{"compound": "Hf4ZrS9Te", "space_group": "P3m1", "system": "neutral Hf vacancy (site 1 of 4), 45-atom cell", "method": "rMS-RPBEl", "DOS near EF (about ±0.4 eV) [states/eV per atom]": 0.059}
{"compound": "HgPo", "space_group": "P3121", "system": "(10-10) surface, 13.3 Å film", "method": "GGA-PBEsol", "average nearest-neighbor distance ⟨dNN⟩ [Å]": 2.821, "film thickness measured between the outermost atomic centers [Å]": 13.03, "closest atom–atom distance [Å]": 2.781}
{"compound": "monoclinic Al5Cr2Hf", "space_group": "C2/m", "system": "Y at the Hf position (Y_Hf), substitution level 1/4", "method": "MACE-MPA-0 (machine-learned potential)", "substitutional energy [eV]": 0.2}
{"compound": "monoclinic Sn5SSe4", "space_group": "C2/m", "method": "LDA", "calculated E_gap [eV]": 0.0}
{"compound": "rhombohedral silver indium selenide (AgInSe2)", "space_group": "R-3m", "system": "Tl at the In position (Tl_In), substitution level 1/7", "method": "r²SCAN", "remark": "doubtful", "cell length c [Å]": 19.77}
{"compound": "AuAl7", "space_group": "Fm-3m", "system": "neutral Al vacancy (next to 10 Al and 2 Au), 64-atom cell", "method": "r²SCAN", "remark": "doubtful", "DOS near EF (about ±0.4 eV) [states/eV per atom]": 0.375}
{"compound": "tetragonal HfCo2Si2", "space_group": "I4/mmm", "method": "vdW-DF3-opt2", "DOS near EF (about ±0.4 eV) [states/eV per atom]": 0.545}
{"compound": "Nb2W2S5Se3", "space_group": "Pm", "system": "Te substituting for Se (site 1 of 3), 1 in 6", "method": "TM", "DOS near EF (about ±0.4 eV) [states/eV per atom]": 0.520}
{"compound": "hexagonal CoHfGe", "space_group": "P-62c", "system": "Ir at the Co position (Ir_Co) (next to 6 Ge and 3 Hf), substitution level 1/12", "method": "LDA", "DOS near EF (about ±0.4 eV) [states/eV per atom]": 0.449}
{"compound": "cubic molybdenum dioxide (MoO2)", "space_group": "Fm-3m", "lab value": "MoO2 (monoclinic, P21/c): formation enthalpy = -589 kJ/mol", "method": "r²SCAN", "formation energy from the elements [eV atom⁻¹]": -2.0}
{"compound": "monoclinic Ga4Se3Te3(010) surface", "space_group": "Cm", "system": "8.1 Å thin film", "method": "HSE", "calculated lowest direct band-gap energy E_dir [eV]": 2.381}
{"compound": "tetragonal Cu4Au4Ge(001) surface", "space_group": "I4/mmm", "system": "7.5 Å thin film", "method": "r2SCAN+SOC", "remark": "doubtful: it includes the strain energy of another functional's geometry", "surface formation energy [J/m2]": 1.1}
{"compound": "AlZr3C2 MAX phase", "space_group": "P63/mmc", "system": "Ti at the Al position (Ti_Al), substitution level 1/6", "method": "r²SCAN", "DOS near EF (about ±0.4 eV) [states/eV per atom]": 0.367}
{"compound": "orthorhombic AlGaAsSb", "space_group": "Pmc21", "method": "HSE", "a [Å]": 4.175, "unit-cell parameter b [Å]": 7.223, "cell length c [Å]": 6.871, "theoretical density [g/cm³]": 4.702, "average nearest-neighbor distance ⟨dNN⟩ [Å]": 2.516, "closest atom–atom distance [Å]": 2.462}
{"compound": "monoclinic Ni2CoNaO6", "space_group": "C2/m", "system": "Cl at the O position (Cl_O) (site 1 of 2), substitution level 1/30", "method": "GGA-PBEsol", "substitutional energy [eV]": 1.3}
{"compound": "monoclinic ZnCsI3(110) surface", "space_group": "C2/m", "system": "8.2 Å thin film", "method": "LDA", "E_vac − E_VBM [eV]": 5.4}